First-principles data

[r2SCAN+rVV10] α-AlF3(01-12) (CN = 5 site), ligand transfer F* + Al(CH3)3 → CH3* + AlF(CH3)2, which hands CH3 to a top Al atom (originally bonded to 5 F; already with 2 CH3 in place of as many F), 1.92 nm² cell (remark: the reference surface relaxed to a lower form): length of the new C-Al bond in the product = 1.98 Å